Simulation summary

Fe(Al) (next to 8 Al and 4 Ti) in Ti2AgAl5 in P4/mmm (1 in 20) was studied in BEEF-vdW, where its mean density of states in a window of roughly ±0.4 eV centred on EF equals 0.485 states/eV per atom, its spin polarization ratio near the Fermi energy equals -7.87 %, its cell spin magnetic moment equals 2.097 μ_B and its largest single-site spin moment (m_max) equals 2.150 μ_B. Within PBEsol, Cl(Te) in Zr7Te in Fm-3m (1 in 4) is found to have a mean density of states in a window of roughly ±0.4 eV centred on EF of 1.206 states/eV per atom. N(O) in La2O in P4/mmm (1 in 8) was studied in r2SCAN, where its mean density of states in a window of roughly ±0.4 eV centred on EF equals 0.852 states/eV per atom. MgRh2In in P4/mmm was studied in LDA+SOC, where its mean density of states in a window of roughly ±0.4 eV centred on EF equals 0.383 states/eV per atom. Within BEEF-vdW, neutral Hf(i) in HfTa2Pt2S10 in P-1 (30-atom cell) is found to have a mean density of states in a window of roughly ±0.4 eV centred on EF of 0.297 states/eV per atom. Within r2SCAN, Li6La2Ag7Au in Pm is found to have a mean density of states in a window of roughly ±0.4 eV centred on EF of 0.407 states/eV per atom. Neutral Cu(i) in SnSi7 in P2_1/m (32-atom cell) was studied in HSE06, where its mean density of states in a window of roughly ±0.4 eV centred on EF equals 0.128 states/eV per atom. TaMoSe4 in Cm was studied in r2SCAN+SOC, where its mean density of states in a window of roughly ±0.4 eV centred on EF equals 0.262 states/eV per atom. Within PBEsol, In(Pd) (site 1 of 4) in VPd9Al2 in P4/mmm (1 in 36) is found to have a mean density of states in a window of roughly ±0.4 eV centred on EF of 0.604 states/eV per atom, a spin polarization ratio near the Fermi energy of 17.89 %, a cell spin magnetic moment of 1.753 μ_B and a largest single-site spin moment (m_max) of 0.566 μ_B. Neutral V(Zr) in Sc2ZrS3 in P6_3/mmc (36-atom cell) was studied in HSE06, where its mean density of states in a window of roughly ±0.4 eV centred on EF equals 0.386 states/eV per atom. Within LDA, Mn2AuS4 in Fd-3m is found to have a mean density of states in a window of roughly ±0.4 eV centred on EF of 0.627 states/eV per atom, a spin polarization ratio near the Fermi energy of -56.54 % and a largest single-site spin moment (m_max) of 2.272 μ_B. Neutral V(La) in CaLa2Pt2 in P4/mbm (30-atom cell) was studied in HSE06, where its mean density of states in a window of roughly ±0.4 eV centred on EF equals 0.587 states/eV per atom. W4C3Si in P6_3/mmc was studied in mBEEF, where its mean density of states in a window of roughly ±0.4 eV centred on EF equals 0.470 states/eV per atom. Within r2SCAN, Ge(In) (site 2 of 3) in Ag2In5 in I4/mmm (1 in 25) is found to have a mean density of states in a window of roughly ±0.4 eV centred on EF of 0.370 states/eV per atom. Within r2SCAN+SOC, Pt(Au) in A15 Ta3Au (1 in 8) is found to have a mean density of states in a window of roughly ±0.4 eV centred on EF of 0.995 states/eV per atom. Cd(Ca) in CaFePN in P4/nmm (1 in 8) was studied in PBEsol, where its mean density of states in a window of roughly ±0.4 eV centred on EF equals 0.377 states/eV per atom. Neutral Pd(Hf) (20-fold site) in Hf3Pd2Al7 in C2/m (36-atom cell) was studied in OFR2, where its mean density of states in a window of roughly ±0.4 eV centred on EF equals 0.383 states/eV per atom. P(As) in RuPdAs in F-43m (1 in 16) was studied in r2SCAN+D3(BJ)-ATM, where its mean density of states in a window of roughly ±0.4 eV centred on EF equals 0.468 states/eV per atom. Al(Cu) in distrontium cuprate in Immm (1 in 5) was studied in N12 (remark: doubtful: the average over energy may be far from the value at the Fermi level itself, and can even change the other way), where its mean density of states in a window of roughly ±0.4 eV centred on EF equals 0.143 states/eV per atom. Within PBEsol, Ag(Pd) in TaPd2 in Immm (1 in 18) is found to have a mean density of states in a window of roughly ±0.4 eV centred on EF of 0.571 states/eV per atom. Within PBEsol, Na4PtO4 in I4/m (remark: doubtful: a missing or small moment may come from starting with too little spin, or none) is found to have a mean density of states in a window of roughly ±0.4 eV centred on EF of 0.754 states/eV per atom. Within HSE06, Ta2Mn2NbNi in C2/m is found to have a mean density of states in a window of roughly ±0.4 eV centred on EF of 0.608 states/eV per atom and a Ta2Nb3Ni–Ta2Mn3Ni mixing energy (R-3m endmembers as reference) of 3.274 meV per atom. Cu6InSn in P-6m2 was studied in HSE06, where its mean density of states in a window of roughly ±0.4 eV centred on EF equals 0.209 states/eV per atom. Within r2SCAN+SOC, WZnAl2 in I-4m2 is found to have a mean density of states in a window of roughly ±0.4 eV centred on EF of 0.146 states/eV per atom.